Simulation summary

[r2SCAN with HSE06's shift] amorphous Ge–Sb–Te (9 at.% Ge, 40 at.% Sb and 51 at.% Te) (remark: a learned potential made the glass; this method failed a lab check: Tauc gap, between like materials): calculated Tauc gap = 0.584 eV
[r2SCAN0] C40 vanadium disilicide (P6422): E_f = -0.53 eV atom⁻¹; vs experiment: formation enthalpy -125.52 kJ/mol (298 K)